Calculated properties

Crystal	Space group	System	Method	Result
W₂RuNi	P4/mmm	-	TASK	average DOS within approximately ±0.4 eV of the Fermi level 0.539 states/eV per atom
ScZnGa₅	P4/mmm	neutral interstitial B, 28-atom simulation cell	r2SCAN meta-GGA	largest host-atom relaxation distance 1.054 Å